Relaxed structures from a DFT study of Ga on Ag's site at the 1/2⟨110⟩ edge dislocation in Ag (Fm-3m)

They can include metastable forms and reference structures, such as a clean host or a free molecule. Learned potentials proposed many of the starting structures, and made any amorphous part.

The defect in the dipole's cell (Ag743Ga), relaxed in PBEsol with the first 502 atoms held:
744
Lattice="44.7243 0 0 0.0742 28.0606 2.4825 0 0 9.93" pbc="T T T"
Ag 2.851 1.278 0.74
Ag 17.828 1.309 0.727
Ag 5.831 1.37 0.713
Ag 8.823 1.406 0.7
Ag 11.834 1.407 0.698
Ag 14.84 1.382 0.706
Ag 21.371 8.113 0.733
Ag 35.686 0.871 0.828
Ag 38.652 0.923 0.821
Ag 41.619 1.02 0.801
Ag 44.594 1.149 0.772
Ag 20.813 1.187 0.76
Ag 2.205 8.219 0.763
Ag 18.615 8.267 0.823
Ag 4.942 8.344 0.886
Ag 15.89 8.344 0.969
Ag 7.666 8.354 1.034
Ag 10.408 8.318 1.119
Ag 13.159 8.323 1.093
Ag 7.291 3.689 1.427
Ag 10.323 3.689 1.405
Ag 13.361 3.683 1.412
Ag 16.388 3.652 1.448
Ag 22.384 3.413 1.539
Ag 1.283 3.509 1.516
Ag 19.396 3.549 1.497
Ag 4.277 3.631 1.471
Ag 36.99 10.206 1.524
Ag 39.812 10.262 1.542
Ag 28.304 3.215 1.581
Ag 31.247 3.175 1.585
Ag 34.188 3.17 1.587
Ag 37.128 3.201 1.586
Ag 25.353 3.294 1.567
Ag 40.073 3.27 1.574
Ag 43.03 3.377 1.551
Ag 42.62 10.367 1.566
Ag 0.684 10.513 1.605
Ag 20.121 10.562 1.635
Ag 3.462 10.659 1.667
Ag 6.243 10.733 1.748
Ag 17.342 10.686 1.708
Ag 42.49 17.479 1.653
Ag 0.55 17.631 1.697
Ag 3.353 17.748 1.724
Ag 6.171 17.817 1.743
Ag 14.646 17.824 1.748
Ag 9.02 10.729 1.817
Ag 11.79 10.718 1.832
Ag 14.562 10.723 1.789
Ag 8.997 17.844 1.758
Ag 11.822 17.844 1.761
Ag 8.808 5.973 2.09
Ag 11.844 5.965 2.076
Ag 14.892 5.957 2.115
Ag 17.975 5.896 2.209
Ag 5.738 5.956 2.161
Ag 41.464 5.625 2.344
Ag 23.972 5.651 2.331
Ag 44.409 5.737 2.311
Ag 21.005 5.773 2.288
Ag 2.676 5.865 2.253
Ag 29.819 5.511 2.363
Ag 32.726 5.492 2.366
Ag 35.631 5.503 2.367
Ag 38.542 5.545 2.361
Ag 26.904 5.562 2.354
Ag 38.371 12.588 2.378
Ag 41.173 12.672 2.41
Ag 43.964 12.809 2.443
Ag 7.437 27.154 2.445
Ag 10.408 27.176 2.444
Ag 13.383 27.163 2.445
Ag 2.026 12.96 2.481
Ag 18.78 12.996 2.5
Ag 4.818 13.067 2.527
Ag 40.976 19.775 2.482
Ag 40.269 26.726 2.541
Ag 43.249 26.849 2.509
Ag 1.503 26.981 2.479
Ag 19.326 27.015 2.471
Ag 4.472 27.089 2.455
Ag 16.354 27.112 2.452
Ag 7.614 13.105 2.576
Ag 10.404 13.104 2.605
Ag 13.193 13.098 2.594
Ag 15.985 13.076 2.55
Ag 43.745 19.926 2.555
Ag 1.839 20.052 2.575
Ag 4.688 20.14 2.578
Ag 7.549 20.188 2.581
Ag 10.413 20.203 2.584
Ag 13.275 20.193 2.583
Ag 16.134 20.155 2.579
Ag 1.36 1.215 3.238
Ag 4.34 1.331 3.207
Ag 19.32 1.252 3.226
Ag 7.325 1.394 3.187
Ag 10.328 1.41 3.181
Ag 13.339 1.399 3.183
Ag 16.335 1.353 3.197
Ag 31.307 7.837 3.17
Ag 34.17 7.833 3.171
Ag 25.595 7.933 3.179
Ag 28.447 7.867 3.174
Ag 37.033 7.854 3.174
Ag 39.893 7.911 3.177
Ag 22.768 8.042 3.195
Ag 42.737 8.008 3.181
Ag 0.821 8.142 3.21
Ag 39.749 14.986 3.238
Ag 37.169 0.891 3.308
Ag 40.134 0.966 3.295
Ag 43.105 1.082 3.269
Ag 19.987 8.192 3.252
Ag 3.578 8.291 3.299
Ag 42.539 15.107 3.282
Ag 0.601 15.26 3.319
Ag 17.251 8.322 3.375
Ag 6.304 8.363 3.445
Ag 3.395 15.386 3.351
Ag 17.415 15.407 3.36
Ag 6.198 15.457 3.383
Ag 9.004 15.478 3.409
Ag 11.808 15.476 3.415
Ag 14.612 15.46 3.395
Ag 0.195 22.325 3.434
Ag 3.134 22.431 3.405
Ag 6.052 22.502 3.391
Ag 8.961 22.537 3.387
Ag 11.866 22.54 3.388
Ag 14.774 22.515 3.392
Ag 14.527 8.338 3.522
Ag 41.941 22.197 3.485
Ag 9.034 8.334 3.572
Ag 11.785 8.315 3.603
Ag 5.781 3.67 3.93
Ag 8.806 3.692 3.894
Ag 11.843 3.686 3.887
Ag 14.876 3.675 3.91
Ag 23.871 3.349 4.037
Ag 41.549 3.32 4.047
Ag 44.516 3.442 4.017
Ag 20.892 3.481 4.002
Ag 2.778 3.575 3.977
Ag 17.894 3.609 3.955
Ag 35.578 10.193 3.999
Ag 38.402 10.228 4.015
Ag 41.218 10.309 4.035
Ag 26.83 3.249 4.058
Ag 29.776 3.19 4.066
Ag 32.718 3.168 4.068
Ag 35.658 3.181 4.069
Ag 38.599 3.23 4.064
Ag 44.016 10.436 4.065
Ag 21.511 10.482 4.09
Ag 2.073 10.59 4.115
Ag 41.101 17.405 4.104
Ag 18.733 10.634 4.151
Ag 4.852 10.708 4.189
Ag 15.952 10.715 4.233
Ag 43.88 17.557 4.16
Ag 1.949 17.695 4.195
Ag 4.76 17.789 4.216
Ag 7.584 17.835 4.234
Ag 10.41 17.846 4.244
Ag 13.234 17.837 4.239
Ag 16.056 17.802 4.22
Ag 43.327 24.556 4.23
Ag 1.575 24.684 4.197
Ag 4.529 24.784 4.176
Ag 7.472 24.844 4.168
Ag 16.298 24.805 4.175
Ag 10.412 24.866 4.168
Ag 13.353 24.854 4.169
Ag 7.633 10.738 4.27
Ag 10.406 10.721 4.314
Ag 13.175 10.72 4.3
Ag 40.337 24.427 4.273
Ag 16.433 5.937 4.64
Ag 7.278 5.972 4.6
Ag 10.327 5.968 4.559
Ag 13.363 5.963 4.571
Ag 19.499 5.839 4.736
Ag 4.199 5.92 4.693
Ag 28.363 5.532 4.842
Ag 31.273 5.498 4.847
Ag 34.178 5.494 4.849
Ag 37.086 5.52 4.848
Ag 25.441 5.602 4.827
Ag 40.001 5.581 4.837
Ag 22.495 5.708 4.795
Ag 42.932 5.678 4.812
Ag 1.173 5.801 4.769
Ag 39.773 12.623 4.877
Ag 42.57 12.736 4.909
Ag 0.633 12.886 4.944
Ag 2.988 27.04 4.948
Ag 5.954 27.127 4.931
Ag 14.869 27.143 4.93
Ag 17.839 27.069 4.942
Ag 8.922 27.17 4.926
Ag 11.896 27.174 4.927
Ag 3.421 13.022 4.986
Ag 17.383 13.045 5.007
Ag 6.216 13.094 5.035
Ag 42.354 19.851 5.01
Ag 38.779 26.68 5.037
Ag 41.759 26.784 5.008
Ag 44.739 26.916 4.976
Ag 9.01 13.107 5.078
Ag 11.798 13.101 5.087
Ag 14.588 13.092 5.058
Ag 0.425 19.994 5.052
Ag 3.261 20.101 5.06
Ag 6.118 20.168 5.062
Ag 8.981 20.199 5.065
Ag 11.844 20.201 5.067
Ag 14.705 20.178 5.064
Ag 44.594 1.149 5.736
Ag 20.813 1.187 5.725
Ag 2.851 1.278 5.705
Ag 17.828 1.309 5.692
Ag 5.831 1.37 5.678
Ag 8.823 1.406 5.665
Ag 11.834 1.407 5.663
Ag 14.84 1.382 5.671
Ag 29.877 7.848 5.654
Ag 32.739 7.832 5.652
Ag 35.602 7.84 5.655
Ag 27.019 7.895 5.659
Ag 38.464 7.878 5.658
Ag 24.177 7.982 5.667
Ag 41.318 7.954 5.66
Ag 21.371 8.113 5.698
Ag 44.147 8.07 5.673
Ag 2.206 8.219 5.728
Ag 41.145 15.039 5.744
Ag 35.686 0.87 5.793
Ag 38.651 0.923 5.786
Ag 41.619 1.02 5.766
Ag 18.615 8.267 5.788
Ag 43.932 15.184 5.784
Ag 1.997 15.329 5.818
Ag 4.796 15.429 5.849
Ag 4.942 8.344 5.851
Ag 15.89 8.344 5.934
Ag 16.013 15.44 5.86
Ag 7.601 15.472 5.88
Ag 10.407 15.479 5.898
Ag 13.21 15.471 5.89
Ag 43.437 22.262 5.939
Ag 1.668 22.382 5.9
Ag 4.594 22.471 5.879
Ag 7.507 22.523 5.871
Ag 10.414 22.542 5.87
Ag 13.32 22.531 5.872
Ag 16.231 22.489 5.879
Ag 7.666 8.354 5.999
Ag 40.428 22.137 6.005
Ag 10.408 8.318 6.084
Ag 13.159 8.323 6.058
Ag 4.277 3.631 6.436
Ag 7.291 3.689 6.392
Ag 10.324 3.689 6.37
Ag 13.361 3.683 6.378
Ag 16.388 3.652 6.413
Ag 28.304 3.215 6.546
Ag 25.353 3.294 6.532
Ag 40.073 3.27 6.54
Ag 22.384 3.413 6.504
Ag 43.03 3.377 6.516
Ag 1.283 3.509 6.481
Ag 19.396 3.549 6.462
Ag 36.99 10.206 6.489
Ag 39.812 10.262 6.507
Ag 42.62 10.367 6.531
Ag 31.247 3.175 6.55
Ag 34.188 3.17 6.552
Ag 37.128 3.201 6.55
Ag 0.684 10.512 6.57
Ag 20.121 10.562 6.6
Ag 3.462 10.659 6.632
Ag 42.49 17.479 6.618
Ag 8.942 24.859 6.65
Ag 6.243 10.733 6.713
Ag 17.343 10.687 6.673
Ag 0.55 17.631 6.662
Ag 3.353 17.748 6.689
Ag 6.171 17.817 6.708
Ag 8.997 17.844 6.723
Ag 11.822 17.844 6.725
Ag 14.646 17.824 6.713
Ag 41.834 24.489 6.733
Ag 0.092 24.622 6.695
Ag 3.054 24.738 6.667
Ag 6.001 24.819 6.653
Ag 14.825 24.834 6.654
Ag 17.773 24.765 6.664
Ag 11.883 24.864 6.651
Ag 9.02 10.73 6.781
Ag 11.79 10.718 6.797
Ag 14.563 10.723 6.754
Ag 11.843 5.965 7.041
Ag 5.738 5.956 7.126
Ag 8.807 5.973 7.055
Ag 14.893 5.957 7.08
Ag 2.676 5.865 7.218
Ag 17.974 5.896 7.174
Ag 29.819 5.511 7.328
Ag 32.726 5.492 7.331
Ag 35.631 5.503 7.332
Ag 38.542 5.546 7.326
Ag 26.904 5.562 7.319
Ag 41.464 5.625 7.309
Ag 23.972 5.651 7.296
Ag 44.409 5.737 7.276
Ag 21.005 5.773 7.252
Ag 38.371 12.589 7.343
Ag 41.173 12.673 7.375
Ag 43.964 12.809 7.408
Ag 2.026 12.96 7.446
Ag 40.976 19.775 7.447
Ag 1.503 26.981 7.444
Ag 19.326 27.015 7.436
Ag 4.472 27.089 7.42
Ag 16.354 27.112 7.416
Ag 7.437 27.154 7.41
Ag 10.408 27.176 7.409
Ag 13.383 27.163 7.411
Ag 18.78 12.996 7.465
Ag 4.818 13.067 7.492
Ag 7.614 13.105 7.541
Ag 15.985 13.076 7.515
Ag 43.745 19.926 7.52
Ag 1.839 20.052 7.54
Ag 4.688 20.14 7.543
Ag 7.549 20.188 7.546
Ag 10.413 20.203 7.549
Ag 13.275 20.193 7.548
Ag 16.134 20.155 7.544
Ag 40.269 26.726 7.506
Ag 43.249 26.849 7.474
Ag 10.404 13.104 7.57
Ag 13.192 13.098 7.559
Ag 10.327 1.41 8.146
Ag 13.339 1.398 8.148
Ag 31.307 7.837 8.135
Ag 34.17 7.833 8.136
Ag 25.595 7.933 8.144
Ag 28.447 7.867 8.139
Ag 37.033 7.854 8.139
Ag 39.893 7.911 8.141
Ag 42.737 8.008 8.146
Ag 43.105 1.082 8.234
Ag 1.36 1.215 8.203
Ag 4.34 1.331 8.172
Ag 19.32 1.252 8.191
Ag 7.325 1.394 8.152
Ag 16.335 1.353 8.162
Ag 22.768 8.043 8.16
Ag 0.821 8.142 8.175
Ag 19.987 8.192 8.217
Ag 39.749 14.986 8.203
Ag 42.539 15.107 8.247
Ag 37.169 0.891 8.273
Ag 40.134 0.966 8.26
Ag 3.578 8.291 8.264
Ag 17.251 8.322 8.34
Ag 0.601 15.26 8.284
Ag 3.395 15.386 8.316
Ag 17.414 15.407 8.325
Ag 6.198 15.457 8.348
Ag 6.304 8.363 8.41
Ag 9.004 15.478 8.374
Ag 11.808 15.476 8.38
Ag 14.612 15.46 8.36
Ag 41.941 22.198 8.45
Ag 0.196 22.325 8.399
Ag 3.134 22.43 8.37
Ag 6.052 22.502 8.356
Ag 8.961 22.537 8.352
Ag 11.866 22.54 8.353
Ag 14.774 22.515 8.357
Ag 9.034 8.333 8.537
Ag 14.527 8.338 8.487
Ag 11.785 8.315 8.568
Ag 2.778 3.575 8.942
Ag 17.894 3.609 8.92
Ag 5.782 3.67 8.895
Ag 8.805 3.692 8.86
Ag 11.843 3.686 8.852
Ag 14.877 3.675 8.874
Ag 26.83 3.249 9.023
Ag 29.776 3.19 9.031
Ag 32.718 3.168 9.033
Ag 35.658 3.181 9.034
Ag 38.599 3.23 9.029
Ag 23.871 3.349 9.002
Ag 41.55 3.319 9.012
Ag 44.516 3.442 8.982
Ag 20.893 3.481 8.967
Ag 35.578 10.193 8.964
Ag 38.402 10.228 8.98
Ag 41.218 10.309 9
Ag 44.016 10.436 9.03
Ag 21.51 10.483 9.055
Ag 2.073 10.59 9.08
Ag 18.732 10.634 9.116
Ag 41.101 17.405 9.068
Ag 43.88 17.557 9.124
Ag 4.529 24.783 9.141
Ag 7.472 24.844 9.133
Ag 16.298 24.805 9.14
Ag 10.413 24.866 9.133
Ag 13.353 24.854 9.134
Ag 4.852 10.708 9.154
Ag 7.633 10.737 9.235
Ag 15.952 10.715 9.198
Ag 1.949 17.695 9.159
Ag 4.761 17.789 9.18
Ag 7.584 17.835 9.198
Ag 10.41 17.847 9.208
Ag 13.234 17.837 9.203
Ag 16.056 17.802 9.184
Ag 40.337 24.427 9.238
Ag 43.327 24.556 9.195
Ag 1.575 24.684 9.162
Ag 10.405 10.721 9.279
Ag 13.175 10.721 9.265
Ag 10.328 5.968 9.524
Ag 13.363 5.963 9.535
Ag 16.434 5.937 9.606
Ag 7.278 5.973 9.566
Ag 1.173 5.801 9.734
Ag 19.5 5.839 9.701
Ag 4.199 5.92 9.658
Ag 28.363 5.532 9.807
Ag 31.273 5.498 9.812
Ag 34.178 5.494 9.814
Ag 37.086 5.52 9.813
Ag 25.441 5.602 9.792
Ag 40.001 5.581 9.802
Ag 22.495 5.708 9.76
Ag 42.932 5.678 9.777
Ag 39.773 12.623 9.842
Ag 42.57 12.736 9.874
Ag 0.633 12.886 9.909
Ag 44.739 26.916 9.94
Ag 2.988 27.04 9.912
Ag 5.954 27.127 9.895
Ag 14.869 27.143 9.894
Ag 17.839 27.069 9.906
Ag 8.921 27.17 9.89
Ag 11.896 27.174 9.892
Ag 3.421 13.022 9.951
Ag 17.383 13.045 9.972
Ag 6.216 13.094 10
Ag 9.01 13.106 10.043
Ag 14.588 13.092 10.023
Ag 42.354 19.851 9.974
Ag 0.425 19.994 10.016
Ag 3.261 20.101 10.024
Ag 6.118 20.168 10.026
Ag 8.981 20.199 10.029
Ag 11.844 20.201 10.031
Ag 14.705 20.178 10.028
Ag 38.779 26.68 10.001
Ag 41.759 26.784 9.972
Ag 11.798 13.101 10.052
Ag 29.877 7.848 10.619
Ag 32.739 7.832 10.617
Ag 35.602 7.84 10.62
Ag 27.019 7.895 10.624
Ag 38.464 7.878 10.623
Ag 24.177 7.982 10.632
Ag 41.318 7.954 10.625
Ag 44.147 8.07 10.638
Ag 41.145 15.039 10.708
Ag 43.932 15.184 10.748
Ag 1.997 15.329 10.782
Ag 4.796 15.429 10.813
Ag 16.014 15.439 10.824
Ag 7.601 15.472 10.844
Ag 4.595 22.471 10.843
Ag 7.507 22.523 10.835
Ag 10.414 22.542 10.834
Ag 13.32 22.531 10.836
Ag 16.231 22.489 10.843
Ag 10.406 15.479 10.862
Ag 13.21 15.471 10.854
Ag 43.437 22.262 10.903
Ag 1.668 22.382 10.864
Ag 40.428 22.137 10.969
Ag 3.054 24.739 11.631
Ag 6.002 24.819 11.617
Ag 14.825 24.834 11.618
Ag 17.773 24.765 11.628
Ag 8.943 24.859 11.614
Ag 11.883 24.864 11.615
Ag 41.834 24.489 11.697
Ag 0.092 24.622 11.659
Ag 26.77 0.942 0.813
Ag 29.736 0.877 0.824
Ag 32.706 0.855 0.824
Ag 23.798 1.051 0.789
Ag 28.517 10.219 1.53
Ag 31.339 10.193 1.514
Ag 34.165 10.188 1.512
Ag 25.702 10.288 1.554
Ag 22.903 10.408 1.585
Ag 39.712 17.346 1.583
Ag 25.829 17.367 1.603
Ag 23.059 17.523 1.662
Ag 20.272 17.667 1.701
Ag 17.466 17.769 1.727
Ag 32.768 19.721 2.138
Ag 30.01 19.705 2.166
Ag 35.517 19.692 2.202
Ag 32.761 12.555 2.339
Ag 35.566 12.558 2.349
Ag 38.245 19.676 2.344
Ag 27.155 12.609 2.388
Ag 29.957 12.568 2.354
Ag 24.356 12.707 2.423
Ag 27.306 19.671 2.38
Ag 21.568 12.856 2.459
Ag 24.587 19.813 2.503
Ag 25.295 26.748 2.525
Ag 22.305 26.886 2.499
Ag 21.812 19.964 2.56
Ag 18.987 20.079 2.575
Ag 31.262 26.62 2.565
Ag 34.285 26.627 2.569
Ag 37.286 26.649 2.562
Ag 28.272 26.657 2.553
Ag 28.583 14.944 3.199
Ag 31.374 14.931 3.156
Ag 34.162 14.928 3.151
Ag 36.954 14.933 3.186
Ag 28.253 0.905 3.304
Ag 31.221 0.862 3.307
Ag 34.196 0.858 3.308
Ag 25.284 0.994 3.286
Ag 22.306 1.118 3.257
Ag 25.788 15.009 3.251
Ag 23.001 15.151 3.291
Ag 20.213 15.299 3.327
Ag 20.624 22.358 3.427
Ag 17.69 22.453 3.402
Ag 26.641 22.108 3.546
Ag 23.593 22.234 3.473
Ag 29.725 22.064 3.642
Ag 35.817 22.061 3.649
Ag 38.895 22.092 3.569
Ag 32.777 22.069 3.678
Ag 32.776 17.313 3.922
Ag 35.545 17.301 3.947
Ag 27.107 10.248 4.024
Ag 29.927 10.203 4.003
Ag 32.752 10.188 3.993
Ag 27.225 17.322 4.043
Ag 30.004 17.31 3.953
Ag 38.322 17.31 4.023
Ag 24.3 10.341 4.051
Ag 24.449 17.445 4.12
Ag 21.67 17.599 4.166
Ag 18.872 17.724 4.198
Ag 22.22 24.594 4.219
Ag 19.25 24.716 4.191
Ag 31.249 24.342 4.336
Ag 34.296 24.344 4.343
Ag 28.221 24.361 4.304
Ag 37.327 24.352 4.317
Ag 25.216 24.456 4.251
Ag 31.399 19.716 4.622
Ag 34.149 19.71 4.641
Ag 31.359 12.558 4.826
Ag 34.163 12.554 4.823
Ag 36.969 12.568 4.845
Ag 28.675 19.681 4.76
Ag 36.885 19.674 4.751
Ag 25.754 12.649 4.89
Ag 28.555 12.58 4.854
Ag 22.962 12.78 4.923
Ag 25.961 19.741 4.94
Ag 39.609 19.711 4.902
Ag 20.175 12.931 4.962
Ag 23.209 19.892 5.023
Ag 29.767 26.636 5.046
Ag 32.774 26.621 5.049
Ag 26.782 26.703 5.025
Ag 23.8 26.817 4.994
Ag 20.814 26.954 4.966
Ag 20.405 20.027 5.054
Ag 17.564 20.122 5.06
Ag 35.788 26.631 5.051
Ag 32.769 14.928 5.631
Ag 35.558 14.926 5.647
Ag 29.98 14.933 5.655
Ag 27.184 14.968 5.708
Ag 38.352 14.95 5.694
Ag 26.77 0.944 5.779
Ag 29.737 0.879 5.789
Ag 32.708 0.856 5.79
Ag 23.795 1.054 5.756
Ag 24.395 15.078 5.755
Ag 21.608 15.229 5.792
Ag 18.815 15.361 5.826
Ag 22.101 22.299 5.929
Ag 19.154 22.41 5.895
Ag 25.099 22.173 5.98
Ag 28.173 22.08 6.081
Ag 37.352 22.068 6.099
Ag 31.25 22.063 6.151
Ag 34.294 22.064 6.151
Ag 31.392 17.307 6.41
Ag 34.16 17.308 6.409
Ag 28.517 10.221 6.495
Ag 31.339 10.194 6.479
Ag 34.164 10.188 6.477
Ag 25.702 10.289 6.52
Ag 28.618 17.301 6.473
Ag 36.932 17.297 6.465
Ag 39.713 17.346 6.548
Ag 22.903 10.409 6.551
Ag 25.842 17.379 6.568
Ag 23.063 17.525 6.629
Ag 20.275 17.668 6.667
Ag 17.467 17.769 6.692
Ag 23.714 24.527 6.717
Ag 20.732 24.658 6.686
Ag 29.731 24.338 6.81
Ag 32.771 24.342 6.824
Ag 35.813 24.343 6.816
Ag 26.711 24.408 6.759
Ag 38.835 24.379 6.778
Ag 32.775 19.717 7.105
Ag 30.043 19.685 7.155
Ag 35.52 19.692 7.169
Ag 29.957 12.57 7.322
Ag 32.76 12.557 7.304
Ag 35.565 12.558 7.314
Ag 38.246 19.676 7.31
Ag 27.155 12.611 7.356
Ag 24.357 12.711 7.389
Ag 21.568 12.857 7.424
Ag 27.343 19.701 7.364
Ag 24.601 19.819 7.47
Ag 21.819 19.965 7.528
Ag 18.99 20.079 7.541
Ag 31.268 26.623 7.531
Ag 34.282 26.623 7.533
Ag 37.286 26.648 7.528
Ag 28.274 26.66 7.522
Ag 25.289 26.758 7.495
Ag 22.305 26.887 7.463
Ag 31.372 14.938 8.122
Ag 34.161 14.93 8.117
Ag 22.304 1.12 8.224
Ag 36.953 14.933 8.151
Ag 25.79 15.021 8.216
Ag 28.583 14.952 8.166
Ag 28.253 0.904 8.268
Ag 31.221 0.862 8.273
Ag 34.196 0.857 8.273
Ag 25.285 0.992 8.251
Ag 23.001 15.155 8.257
Ag 20.213 15.301 8.292
Ag 23.591 22.238 8.433
Ag 20.623 22.358 8.392
Ag 17.69 22.453 8.367
Ag 26.598 22.14 8.495
Ag 38.894 22.093 8.534
Ag 29.708 22.031 8.614
Ag 32.774 22.065 8.635
Ag 35.815 22.062 8.615
Ag 29.998 17.322 8.928
Ag 32.768 17.321 8.885
Ag 35.54 17.302 8.914
Ag 27.108 10.248 8.989
Ag 29.928 10.203 8.968
Ag 32.752 10.189 8.958
Ag 24.3 10.343 9.016
Ag 27.234 17.342 9.012
Ag 38.32 17.31 8.988
Ag 24.456 17.452 9.083
Ag 21.674 17.601 9.132
Ag 18.874 17.724 9.162
Ag 25.203 24.467 9.226
Ag 22.218 24.595 9.184
Ag 19.249 24.716 9.156
Ag 28.221 24.349 9.267
Ag 31.242 24.332 9.298
Ag 34.292 24.342 9.306
Ag 37.326 24.352 9.281
Ag 31.356 19.726 9.601
Ag 34.132 19.712 9.605
Ga 28.682 19.662 9.719
Ag 36.877 19.674 9.716
Ag 28.556 12.581 9.819
Ag 31.359 12.561 9.791
Ag 34.163 12.555 9.788
Ag 36.969 12.568 9.81
Ag 25.755 12.652 9.854
Ag 22.96 12.778 9.887
Ag 20.175 12.932 9.926
Ag 39.606 19.711 9.866
Ag 26.018 19.757 9.889
Ag 20.813 26.954 9.931
Ag 23.234 19.895 9.987
Ag 20.414 20.026 10.018
Ag 17.566 20.121 10.024
Ag 29.767 26.634 10.009
Ag 32.771 26.618 10.014
Ag 35.787 26.631 10.014
Ag 26.785 26.698 9.99
Ag 23.794 26.821 9.963
Ag 29.979 14.937 10.62
Ag 32.768 14.932 10.595
Ag 35.557 14.927 10.612
Ag 27.185 14.972 10.671
Ag 38.352 14.95 10.659
Ag 24.392 15.074 10.718
Ag 21.607 15.228 10.757
Ag 18.815 15.36 10.79
Ag 22.103 22.297 10.893
Ag 19.155 22.409 10.86
Ag 28.178 22.014 11.022
Ag 25.096 22.166 10.953
Ag 31.274 22.079 11.12
Ag 34.294 22.065 11.116
Ag 37.352 22.067 11.063
Ag 28.616 17.304 11.445
Ag 31.393 17.311 11.383
Ag 34.158 17.31 11.374
Ag 36.932 17.297 11.429
Ag 26.725 24.38 11.72
Ag 38.835 24.379 11.743
Ag 23.712 24.524 11.686
Ag 20.732 24.657 11.651
Ag 29.718 24.329 11.764
Ag 35.813 24.343 11.78
Ag 32.778 24.35 11.793
